formula	symmetry	method	calculated widest band gap in the vicinity of the Fermi level [eV]	calculated gap between the highest occupied and lowest unoccupied levels [eV]
ZnHgS2	Pna21	optB88-vdW	0.777	0.777